{"compound": "Sn2InFe3", "space_group": "#191", "method": "r2SCAN+rVV10", "volume per atom [Å³ per atom]": 17.9}
{"compound": "Ga4PdRu3", "space_group": "#123", "method": "DFT (r2SCAN)", "magnetic moment [μB/atom]": 0.00}
{"compound": "half-Heusler NiTiSb(110) surface", "method": "DFT (r2SCAN)", "surface energy σ [J/m2]": 1.13}
{"compound": "VTa2O6(100) surface", "space_group": "#136", "method": "DFT (r2SCAN)", "surface energy σ [J/m2]": 1.42}
{"compound": "TaZrP(112) surface", "space_group": "#62", "method": "r2SCAN+rVV10", "electron work function [eV]": 3.94}
{"compound": "Ti8C4O3", "space_group": "#12", "method": "DFT (r2SCAN)", "compression modulus [GPa]": 223}
{"compound": "Al4FeNd", "space_group": "#51", "system": "NSP calculation", "method": "DFT (r2SCAN)", "compression modulus [GPa]": 96}
{"compound": "Ti2O(PO4)2·2H2O", "space_group": "#2", "method": "DFT (r2SCAN)", "calculated band-gap energy [eV]": 3.24}
{"compound": "Zn2HgS3", "space_group": "#43", "method": "r2SCAN+rVV10", "magnetic moment [μB/atom]": 0.00}
{"compound": "Rh2Sn", "space_group": "Pnma", "method": "DFT (r2SCAN)", "E_f [eV per atom]": -0.37}
{"compound": "ε-Ti2N", "space_group": "P42/mnm", "system": "(310) surface", "method": "DFT (r2SCAN)", "electron work function [eV]": 4.07}
{"compound": "MnMg2F6", "space_group": "#136", "method": "the RPA on the spins' coupling (on r2SCAN+U's orbitals)", "remark": "too small to rank the orders", "energy of antiparallel relative to parallel spins in the random phase approximation [meV per magnetic atom]": 0.0}
{"compound": "Ge3P4", "space_group": "#215", "method": "r2SCAN+rVV10", "magnetic moment [μB/atom]": 0.00}
{"compound": "B8 barium oxide", "method": "diffusion Monte Carlo on cohesion (with LDA's fixed nodes, against r2SCAN)", "ΔE_coh (DMC − DFT) [eV per atom]": -0.13}
{"compound": "V3PaO6", "space_group": "#146", "system": "transition: Curie", "method": "r2SCAN fit to orders", "Curie temperature T_C in the mean-field approximation (energy-mapping method) [K]": 507, "Weiss temperature θ from a fit to spin-configuration energies [K]": -203, "magnon bandwidth from energy mapping [meV]": 151, "magnon stiffness by total-energy mapping analysis [meV Å²]": 611}
{"compound": "In4CdSb4S(100) surface", "space_group": "#44", "method": "DFT (r2SCAN)", "surface energy σ [J/m2]": 0.44}
{"compound": "brucite-type ferrous hydroxide", "method": "the RPA on the spins' coupling (on r2SCAN+U's orbitals)", "remark": "too small to rank the orders", "energy of antiparallel relative to parallel spins in the random phase approximation [meV per magnetic atom]": 0.0}
{"compound": "Sr2AsF", "space_group": "#59", "method": "DFT (r2SCAN)", "compression modulus [GPa]": 46}
{"compound": "Sc2BaO4", "space_group": "#15", "method": "DFT (r2SCAN)", "shear modulus [GPa]": 66, "modulus of elasticity [GPa]": 169}
{"compound": "Ru2Si", "space_group": "Pnma", "method": "PBEsol+DMFT at 600 K with a fixed double counting", "magnetic-ion character at the poorer band edge in DMFT, set to 0 if gapless or if a wide band determines the gap [%]": 0.00}
{"compound": "VZn2O4", "space_group": "#74", "method": "PBEsol+DMFT at 600 K", "proportion of states on the magnetic ions at that gap's poorer edge [%]": 0.00}
{"compound": "K3AsSe3", "space_group": "#198", "method": "hybrid DFT (HSE06)", "calculated E_g (direct) [eV]": 3.00}
{"compound": "Ra8Sb4O17", "space_group": "#8", "method": "derived from DFT (r2SCAN)", "band gap of the r2SCAN starting point for G0W0 [eV]": 2.44}
{"compound": "SnV2C MAX phase", "method": "r2SCAN+DMFT at 600 K with a fixed double counting, paramagnetic", "E_g (DMFT, paramagnetic) [eV]": 0.0, "DMFT mass enhancement": 1.20, "largest single-axis instantaneous local moment from dynamical mean-field theory [μ_B]": 1.79, "largest long-lived local moment of the paramagnet along a single axis from dynamical mean-field theory [μ_B]": 0.20}